{"formula": "dinickel silicide", "sg": "Pnma, no. 62", "case": "H interstitial migration", "xc": "r²SCAN", "remark": "not checked against measurements; reaching this path from the most stable site may cost more", "migration energy E_m within the (100) plane excluding ZPE [eV]": 0.48, "E_m in the (100) plane (incl. ZPE) [eV]": 0.50}